[r2SCAN] Na4OBr2 in I4/mmm: density = 3.00 g/cm^3, ΔE vs. competing phases = 2 meV atom⁻¹, cohesive energy of the solid = 3.03 eV per atom
[r2SCAN] PbHo2Te4 in P2/m: density = 6.97 g/cm^3, ΔE vs. competing phases = 30 meV atom⁻¹